Calculated properties

| Compound | Space group | Case | Functional | Remark | Result | experiment |
|---|---|---|---|---|---|---|
| (100) orthorhombic PtSi surface | - | 16.8-Å-thick slab | LDA | - | E_vac − E_F 5.21 eV | PtSi (Pnma): work function 4.97 eV |
| CuAlW2O8 | C2/c | - | GGA-PBE | - | calculated electronic band gap 0.92 eV | - |
| hexagonal NbWS2Te2 | P-6m2 | Re dopant on a W site, 1-in-4 replacement | PET-OMat-S (machine-learned potential) | doubtful: it includes the strain energy of another functional's geometry | substitutional energy 1.37 eV | - |
| rhombohedral TiHf3C3N | R3m | neutral C vacancy (site 2 of 3), calculated in a cell of 32 atoms | GGA-PBE | - | DOS within ~0.4 eV of E_F 0.228 states/eV per atom | - |
| layered LiMoO2 | R-3m | (11-20) surface, 6.9 Å film | GGA-PBEsol | - | E_vac − E_F 3.54 eV | - |
| (11-20) trigonal LaYO3 surface | P3m1 | 5.7-Å-thick slab | HSE06@PBE | - | calculated electronic band gap 3.84 eV | - |
| (11-20) rhombohedral MgCdSSe surface | R3m | 6.2-Å-thick slab | WC | doubtful: it includes the strain energy of another functional's geometry | γ_surf 0.53 J m-2 | - |
| GeTe | P63/mmc | (10-10) surface, 18.4 Å film | GGA-PBE | doubtful: it includes the strain energy of another functional's geometry | γ_surf 0.23 J m-2 | - |
| (11-20) trigonal Mg2Zn2S3Se surface | P3m1 | 9.8-Å-thick slab | PBE0@PBE | - | calculated direct band gap 4.301 eV | - |
| (001) rutile HfO2 surface | - | 9.6-Å-thick slab | HSE06@PBE | - | E_vac − E_VBM 7.25 eV | - |
| (11-20) rhombohedral InAlZnO4 surface | R3m | 8.2-Å-thick slab | PBE+D3 | - | E_vac − E_VBM 6.12 eV | - |
| L12 FeCu3 | - | - | LDA | not the ground state | magnetization M 0.63 μ_B/atom | - |
| rhombohedral LaNi2Si | R-3m | - | MACE-MPA-0 (machine-learned potential) | - | formation energy from the elements -0.66 eV atom⁻¹ | - |
| (100) orthorhombic PdSeS surface | P2_12_12_1 | 8.4-Å-thick slab | HSE06 | doubtful: the step to a band edge, which was taken from another method's bands, may not hold here | E_vac − E_VBM 5.42 eV | - |
| Au3In | Pmmn | (100) surface, 7.0 Å film | PET-OMat-S (machine-learned potential) | - | γ_surf 0.54 J m-2 | - |
| orthorhombic ZrSn3O8 | Immm | - | HSE06@PBE | - | calculated largest gap near E_F 3.523 eV; calculated gap between the highest occupied and lowest unoccupied levels 3.523 eV | - |
| trigonal Cd5HgSe2Te4 | P3m1 | Bi dopant on a Se site (site 2 of 2), 1-in-6 replacement | r²SCAN | doubtful | net spin magnetic moment per cell 1 μB | - |
| Zr4S4TeSe3 | - | freestanding sheet | HSE06 | - | E_vac − E_VBM 6.02 eV | - |
| ZnSnBi2 | R3m | (11-20) surface, 7.0 Å film | GGA-PBE | - | E_vac − E_F 4.42 eV | - |
| Li2ZrMoO6 | R-3 | - | MACE-MPA-0 (machine-learned potential) | - | bulk modulus K 127 GPa | - |
| (100) tetragonal ThBi2 surface | P4/nmm | 11.3-Å-thick slab | r²SCAN+SOC | - | DOS within ~0.2 eV of E_F 0.540 states/eV per atom | - |
| B27 TiSi | - | neutral Ti vacancy, 32-atom supercell, Si-rich conditions | MACE-MPA-0 (machine-learned potential) | - | formation energy 1.48 eV | - |
| R8 Si | R-3 | (10-11) surface, 10.5 Å film, hydrogen-capped | LAK | - | E_vac − E_VBM 4.59 eV | - |
| (11-20) trigonal ordered Mg0.5Hg0.5O surface | P3m1 | 5.1-Å-thick slab | GGA-PBE | doubtful: it includes the strain energy of another functional's geometry | γ_surf 0.88 J m-2 | - |